According to PET-OMAD-S (machine-learned potential), tetragonal AlRh5Mg2B2 (No. 127) has a bulk modulus of 184 GPa.
At the PBEsol level, orthorhombic Ga4IrFeY2 (No. 38) (remark: not the ground state) shows a bulk modulus of 107 GPa.